Ca2CuGa2As3 (space group P-6m2) by HSE06 -> computed VBM–CBM gap 0.64 eV
NiMoO4 (nickel molybdate) (space group R-3, #148) by r2SCAN+U+rVV10 -> E_f -1.65 eV atom⁻¹; vs experimental value: NiMoO4 (C2/m): formation enthalpy = -251.3 kcal/mol (298 K)
NiRh3 (space group Cmcm, #63), compare: elements by BEEF-vdW -> BEEF-vdW formation energy 0.072 eV atom⁻¹, BEEF-vdW ensemble standard deviation of the formation energy 0.011 eV atom⁻¹
Ti4Fe3Hg3 (space group P4/mmm, #123) by r2SCAN -> volume 16.4 Å³ per atom